First-principles data

| Crystal | Case | Theory | Remark | Bader charge on the reacting Ru atom in the transition state [e] | Bader charge on the reacting Mo atom in the transition state [e] | Bader charge on the reacting Cl atom in the transition state [e] |
|---|---|---|---|---|---|---|
| bare Ru(10-10) | reaction MoCl5 → MoCl4* + Cl* at a full inhibitor layer of aniline (bound by aniline → C6H6N* + ½ H2; 3.3 per nm²), 0.92 nm² cell | r2SCAN+rVV10 | its electronic state is in doubt; r2SCAN+rVV10's magnetism here may be an artefact; the inhibitors move aside, over an unknown barrier | 0.27 | 1.87 | -0.54 |